[r²SCAN] Mo2O6TiV (R3), biaxial ε∥ = +3.6%, (0001) plane (remark: doubtful: the cells may be in different spin or electronic states, so their differences needn't come from the stated change): unit cell dimension c = 13.92 Å, D_calc = 5.902 g/cm³
[PET-MAD-S 1.6+D3(BJ) (machine-learned potential)] cinnabar (mercury(II) sulfide), biaxially strained by +1.6% in the (11-20) plane, cell otherwise fixed: lowest optical phonon frequency at Γ (imaginary shown as negative) = 36.26 1/cm
[GGA-PBEsol] AsSc4Te3 (Cmmm) (remark: without LO-TO splitting): highest optical phonon frequency at Γ = 253 1/cm
[HSE] Al7As5InP3 (R3m): computed minimum direct energy gap = 2.061 eV
[r²SCAN] Ga6InP4Sb3 (Cm): volume per atom = 24 Å³/atom
[PET-OMat-S (machine-learned potential)] Pt2RhSc (P4/mmm): elastic constant C44 = 125.0 GPa, Poisson's ratio from the Hill-averaged bulk and shear moduli = 0.290, longitudinal wave speed cL in a polycrystal = 4.751 km s⁻¹, isotropic aggregate VS = 2.585 km s⁻¹, θD from elastic constants = 342.7 K
[r2SCANh] CdMgSeTe (R3m), under an applied pressure of 2 GPa: computed minimum direct energy gap = 2.092 eV
[SOGGA] BaN2Sn (I-42d) (remark: without LO-TO splitting): highest optical phonon frequency at Γ = 663 1/cm